Calculated properties

hydroxylated α-Al2O3(0001) slab carrying 15.3 bridging OH groups per square nanometer of surface, O atom (in a molecule with no bond to the surface; bonded to C; accepting 2 H bonds from O) of intact adsorbed EtCOOH, areal coverage of 0.73 per square nanometer by HSE06 ΔSCF on r2SCAN+rVV10 geometries (remark: not checked against measurements) → ΔEB(O 1s) relative to gaseous CH3CH2COOH, O bonded to C -1.53 eV
pristine nickel (111) substrate, O atom (in CO; bonded to C) of the adsorbed product of the step CoCp(CO)2 → Co(C5H5)(CO)* + CO*, areal coverage of 1.20 per square nanometer by r2SCAN ΔSCF on r2SCAN+rVV10 geometries (remark: not checked against measurements; the product may have lower forms) → ΔEB(O 1s) + Φ(adsorbate-free surface), relative to gaseous (C5H5)Co(CO)2, O bonded to C -3.32 eV, initial-state part of the O 1s shift (relative to O bonded to C in gaseous CoCp(CO)2, after adding the adsorbate-free surface's work function) -0.14 eV, final-state (screening) part of the O 1s shift (relative to O bonded to C in gaseous CoCp(CO)2, after adding the adsorbate-free surface's work function) -3.18 eV
tetragonal HfSiO4 (space group I41/amd), lanthanum substitutional on hafnium complexed with a phosphorus substitutional on silicon, charge -2, atom: O with 1 P at 1.57 Å, 1 Hf at 2.22 Å and 1 La at 2.34 Å, 1.5 Å from the defect by r2SCAN ΔSCF (remark: such values missed their lab check) → O 1s BE shift vs. pristine crystal -0.56 eV, initial-state contribution to the O 1s core-level shift relative to the perfect crystal -0.47 eV, final-state term of the O 1s CLS (referenced to the defect-free bulk) -0.09 eV
amorphous GaZnO_x (Ga/Zn = 1/2), O atom (of those within 4 Å) whose 1s level changes most at interstitial H (charge -1) by LAK ΔSCF on r2SCAN geometries (remark: not checked against measurements; a learned potential made the glass; without the cell's charged background, about 0.2 eV higher per unit of positive charge; some sites include a lasting rearrangement of the glass; most sites probably have a lower form) → average O 1s binding energy shift of 29 sites with respect to the O average in the defect-free film -0.29 eV, XPS binding-energy shift of O 1s from the oxygen average in the defect-free film (lowest value among 29 sites) -1.31 eV, maximum ΔEB(O 1s) over 29 sites, referenced to the mean for O in the defect-free film 0.60 eV, O 1s XPS binding energy shift from the oxygen average of the defect-free film, mean of the 6 sites coordinated to 2 Ga and 1 Zn -0.20 eV, O 1s XPS binding energy shift from the oxygen average of the defect-free film, mean of the 8 sites coordinated to 1 Ga and 2 Zn -0.38 eV, O 1s XPS binding energy shift from the oxygen average of the defect-free film, mean of the 6 sites coordinated to 1 Ga and 3 Zn -0.10 eV
orthorhombic-phase (100) Hf0.5Zr0.5O2 on top of a-SiO2, O atom (bonded to 2 Zr at 2.08 to 2.41 Å and 2 Hf at 2.16 to 2.30 Å; 2.3 Å from the defect's centre; 5.2 Å into the orthorhombic Hf0.5Zr0.5O2 from the interface) at an O vacancy (charge +2; 4.5 Å into the orthorhombic Hf0.5Zr0.5O2 from the interface) in a stack by r2SCAN ΔSCF on HSE06 geometries (remark: atoms' shifts narrowly missed their lab check; one small model of the interface; the alloy is an ordered stand-in; includes a wider rearrangement of the stack) → O 1s core-level shift relative to the same atom in the defect-free structure 0.45 eV
pristine tungsten (110) substrate, O atom (in OH; bonded to H, and to 2 W of the surface; donating an H bond to O) of reacted BuPO3H2 (split into C4H10O2P (on W) and OH (on W)), areal coverage of 0.67 per square nanometer by r2SCAN ΔSCF on r2SCAN+rVV10 geometries (remark: not checked against measurements; other products may be lower) → core-level O 1s binding-energy shift (relative to O bonded to H and P in gaseous BuPO3H2, after adding the adsorbate-free surface's work function) -3.19 eV, initial-state part of the O 1s shift (relative to O bonded to H and P in gaseous BuPO3H2, after adding the adsorbate-free surface's work function) 0.68 eV, final-state (screening) part of the O 1s shift (relative to O bonded to H and P in gaseous BuPO3H2, after adding the adsorbate-free surface's work function) -3.87 eV
amorphous InZnO_x (In/Zn = 1/3), O atom (of a hydroxyl; neighbours Zn at 2.04 Å (which has 4 O), Zn at 2.05 Å (4 O), In at 2.21 Å (6 O); H at 1.005 Å; 1.01 Å from the defect) at interstitial H (charge +1; as a hydroxyl; nearest metals Zn at 2.3 Å, Zn at 2.4 Å, In at 2.7 Å, Zn at 2.9 Å and Zn at 3.2 Å) by r2SCAN ΔSCF (remark: a learned potential made the glass; includes a lasting rearrangement of the glass; without the cell's charged background, about 0.2 eV higher per unit of positive charge) → core-electron binding energy shift ΔCEBE of O 1s from the O mean in the defect-free film 1.29 eV
monoclinic HfO2 (space group P21/c), carbon substitutional on oxygen complexed with a niobium substitutional on hafnium, charge +3, on the O site with 3 Hf at 2.04 to 2.14 Å, atom: O with 1 C at 1.50 Å, 1 Nb at 2.12 Å and 2 Hf at 2.33 to 2.51 Å, 1.5 Å from the defect by PBEsol ΔSCF on r2SCAN geometries (remark: such values missed their lab check) → O 1s BE shift referenced to the same crystallographic site in the pristine host 2.25 eV, O 1s core-level binding energy shift relative to the average over O sites in the perfect crystal 2.01 eV